Computed values

Formula; Functional; Remark; Result
tetragonal SrO2(001)/cubic PbSe(100) interface; r2SCAN+rVV10; -; "ideal work of separation (W_sep) 0.42 J m⁻²; shortest interatomic distance across the interface 2.81 angstrom; dipole-induced potential shift at the interface -0.27 eV"
orthorhombic CuTe(001)/hexagonal TaB2(10-11) interface; r2SCAN+rVV10; -; "ideal work of separation (W_sep) 0.67 J m⁻²; shortest interatomic distance across the interface 2.38 angstrom; contact potential difference Φ(film) − Φ(substrate) 0.23 eV"
cubic AgSbF6(100)/rhombohedral AgInO2(01-12) interface; r2SCAN+rVV10; -; "ideal work of separation (W_sep) 0.73 J m⁻²; shortest interatomic distance across the interface 2.35 angstrom; dipole-induced potential shift at the interface -0.07 eV"
P63/mcm Ta5N6(10-12) on Pnma Cr3C2(001); r2SCAN+rVV10; -; "ideal work of separation (W_sep) 3.45 J m⁻²; shortest interatomic distance across the interface 1.92 angstrom; contact potential difference Φ(film) − Φ(substrate) -1.35 eV"
orthorhombic YSi(010)/rhombohedral Sb2Te3(0001) interface; r2SCAN+rVV10; this method failed a lab check: work of separation; ideal work of separation (W_sep) 1.24 J m⁻²
Fm-3m Rh(100) on P21/c NdSe2(100); r2SCAN+rVV10; this method failed a lab check: work of separation; ideal work of separation (W_sep) 2.30 J m⁻²
monoclinic PbTi3O7(001)/cubic ZnSe(111)A interface; r2SCAN+rVV10; -; "ideal work of separation (W_sep) 0.79 J m⁻²; shortest interatomic distance across the interface 2.02 angstrom; dipole-induced potential shift at the interface 0.04 eV"
I-42d MgSiAs2(001) on P3121 Te(10-10); r2SCAN+rVV10; -; "ideal work of separation (W_sep) 0.80 J m⁻²; shortest interatomic distance across the interface 2.48 angstrom; dipole-induced potential shift at the interface 0.33 eV"
I4/mmm Ca2ZnN2(001) on I-42m NiSi3P4(102); r2SCAN+rVV10; -; "ideal work of separation (W_sep) 0.71 J m⁻²; shortest interatomic distance across the interface 2.98 angstrom; dipole-induced potential shift at the interface -3.22 eV"
hexagonal WSe2(0001)/rhombohedral GeSb2Te4(0001) interface; r2SCAN+rVV10; -; "ideal work of separation (W_sep) 0.28 J m⁻²; shortest interatomic distance across the interface 3.59 angstrom; dipole-induced potential shift at the interface -0.01 eV"
tetragonal Hf2Si(211)/hexagonal MoTe2(0001) interface; r2SCAN+rVV10; this method failed a lab check: work of separation; ideal work of separation (W_sep) 0.99 J m⁻²
tetragonal SrTiN2(001)/monoclinic ZrS3(001) interface; r2SCAN+rVV10; -; "ideal work of separation (W_sep) 0.51 J m⁻²; shortest interatomic distance across the interface 3.20 angstrom; dipole-induced potential shift at the interface -1.92 eV"
In(101)–fluorite-type BaF2(110) interface; r2SCAN+rVV10; this method failed a lab check: a work of adhesion's change between two substrates; "separation work 0.34 J m⁻²; work of adhesion (lesser of the work of separation and twice the metal surface energy) 0.34 J m⁻²; equilibrium contact angle 110 °"
Sb(0001)–anti-anatase-type Mo2N(100) interface; r2SCAN+rVV10; -; "separation work 1.52 J m⁻²; equilibrium contact angle 0 °; equilibrium interfacial distance d0 2.37 angstrom"
Sn(100) on NbC(110) (rock salt structure); r2SCAN+rVV10; -; "separation work 2.22 J m⁻²; work of adhesion (lesser of the work of separation and twice the metal surface energy) 1.19 J m⁻²; equilibrium contact angle 0 °; equilibrium interfacial distance d0 2.30 angstrom"
α-CdP2(100)/cubic RbAu(110) interface; r2SCAN+rVV10; -; "ideal work of separation (W_sep) 0.72 J m⁻²; shortest interatomic distance across the interface 2.37 angstrom; dipole-induced potential shift at the interface 1.32 eV"